Simulation summary

According to r²SCAN+U, a (02-1) slab of Mo8CdCa7Ba8F56 (P1) has a surface energy per unit area of 0.50 J/m^2.
According to r²SCAN+rVV10, a (110) slab of IrBa8O2 (C2/m) has a surface energy per unit area of 0.30 J/m^2.